{"formula": "Al27TlCu8As18Se18(001) surface", "sg": "#115", "xc": "r2SCAN", "surface energy [J m-2]": 0.47}
{"formula": "Ti-Cr-Rh compound Ti2CrRh", "sg": "#123", "xc": "r2SCAN", "remark": "the magnetic order is undecided", "net magnetic moment μ [μB/atom]": 0.21}
{"formula": "Ba-In-Bi compound Ba2In2Bi3", "sg": "#12", "xc": "r2SCAN+rVV10", "elongation of the equilibrium crystal habit": 1.01, "flatness of the crystal's equilibrium form": 1.228, "proportion of the equilibrium particle surface occupied by the dominant facet type [%]": 16, "average surface energy of the equilibrium crystal shape [J m-2]": 0.49, "formation energy at a particle size of 5 nm [eV/atom]": -0.554, "sphericity of the Wulff shape": 0.94}
{"formula": "Cu4O(PO4)2", "sg": "P-1", "xc": "r2SCAN", "ρ_calc [g/cm³]": 4.51, "energy relative to the most stable decomposition products [meV per atom]": 11, "atomisation energy per atom [eV/atom]": 4.73}
{"formula": "Mg2Pd5Sb (magnesium palladium antimonide)", "sg": "#55", "xc": "r2SCAN", "ΔH_f [eV/atom]": -0.64}
{"formula": "Sc2IrO6 (scandium iridium oxide)", "sg": "#136", "case": "(110)-oriented surface", "xc": "r2SCAN", "vacuum work function [eV]": 6.49}
{"formula": "Cr3C2 (chromium carbide)", "sg": "#63", "measured": "Cr3C2 (Pnma): density = 6.68 g/cm³ (288 to 298 K)", "xc": "PBEsol", "ρ_calc [g/cm³]": 6.89, "energy relative to the most stable decomposition products [meV per atom]": 37, "total DOS at the Fermi energy [per eV per atom]": 0.68}
{"formula": "Li-Mg-Cu compound Li2Mg2Cu", "sg": "#166", "case": "(01-15)-oriented surface", "xc": "r2SCAN", "vacuum work function [eV]": 3.73}
{"formula": "Pb2ZrTiO6 (lead zirconium titanium oxide)", "sg": "#99", "case": "interstitial lithium", "xc": "r2SCAN", "remark": "may include the filling of a band", "Li–host binding energy for a single guest atom [eV]": -0.09, "insertion voltage for a single Li atom [V]": -0.09}
{"formula": "Ba3Ag11", "sg": "Immm", "xc": "r2SCAN", "ρ_calc [g/cm³]": 7.80, "energy relative to the most stable decomposition products [meV per atom]": 21, "atomisation energy per atom [eV/atom]": 2.87, "total DOS at the Fermi energy [per eV per atom]": 0.31}
{"formula": "GaLaGe2O7", "sg": "#14", "xc": "r2SCAN", "net magnetic moment μ [μB/atom]": 0.00}
{"formula": "HgCd3Te4 (mercury cadmium telluride)", "sg": "#115", "xc": "r2SCAN+rVV10", "average surface energy of the equilibrium crystal shape [J m-2]": 0.31, "proportion of the equilibrium particle surface occupied by the dominant facet type [%]": 37, "flatness of the crystal's equilibrium form": 1.498, "elongation of the equilibrium crystal habit": 1, "sphericity of the Wulff shape": 0.88, "formation energy at a particle size of 5 nm [eV/atom]": -0.333}
{"formula": "TlAcO3 (thallium actinium oxide)", "sg": "#11", "xc": "GW (G0W0 from r2SCAN)", "calculated energy gap [eV]": 2.73}
{"formula": "mullite-type Ga4Bi2O9", "xc": "r2SCAN", "ΔH_f [eV/atom]": -1.82}
{"formula": "Sc6Pd7Al16", "sg": "Fm-3m", "case": "(100) surface", "xc": "r2SCAN", "surface energy [J m-2]": 1.56}
{"formula": "Sc5Ga2Sb", "sg": "I4/mcm", "case": "(001) surface", "xc": "r2SCAN+rVV10", "vacuum work function [eV]": 3.91}